DFT results

Pb$_{2}$K$_{2}$Te$_{2}$S (C2/m, no. 12)
functional: r2SCAN shifted to the HSE06 gap+SOC
n(589 nm) nearly ⊥ ab: 2.72
real part of the refractive index for E ∥ b at 589 nm: 2.85
refractive index n at 5° from [100] (λ = 589 nm): 3.13

Ca2YPaSb4 (P2/m)
functional: r2SCAN shifted to the HSE06 gap+SOC
refractive index at 589 nm nearly normal to the bc plane: 3.19
real part of the refractive index for E ∥ b at 589 nm: 3.42
589 nm refractive index for polarization 8° off the c-axis: 3.19

ScCaKBr$_{6}$ (P$\bar{3}$1c, no. 163)
functional: r2SCAN+rVV10 shifted to the HSE06 gap
index of refraction at 589 nm for light polarized perpendicular to the c-axis: 1.81
refractive index along the c axis at 589 nm: 1.80

RuAlBaO$_{6}$ (P312, no. 149)
functional: r2SCAN shifted to the HSE06 gap
index of refraction at 589 nm for light polarized perpendicular to the c-axis: 2.68
refractive index along the c axis at 589 nm: 2.77

PaNa$_{3}$I$_{2}$Cl$_{6}$ (C2/m, no. 12)
functional: r2SCAN+rVV10 shifted to the HSE06 gap
589 nm refractive index for polarization 23° off the c-axis: 1.92
real part of the refractive index for E ∥ b at 589 nm: 1.97
refractive index n at 25° from [100] (λ = 589 nm): 2.03

MnTl$_{2}$F$_{4}$ (I4/mmm, no. 139)
functional: r2SCAN+U shifted to the HSE06 gap
index of refraction at 589 nm for light polarized perpendicular to the c-axis: 1.87
refractive index along the c axis at 589 nm: 1.89

Pr$_{2}$(C$_{2}$O$_{4}$)(HPO$_{3}$)$_{2}$·4H$_{2}$O (P$\bar{1}$, no. 2)
functional: r2SCAN shifted to the HSE06 gap
index of refraction at 47° to the b-axis for a wavelength of 589 nm: 1.54
index of refraction at 43° to the b-axis for a wavelength of 589 nm: 1.61
589 nm refractive index for polarization 39° off the c-axis: 1.65

ZnNpF$_{6}$·3H$_{2}$O (C2/c, no. 15)
functional: r2SCAN shifted to the HSE06 gap
real part of the refractive index for E ∥ b at 589 nm: 1.53
589 nm refractive index for polarization 28° off the c-axis: 1.55
refractive index n at 30° from [100] (λ = 589 nm): 1.57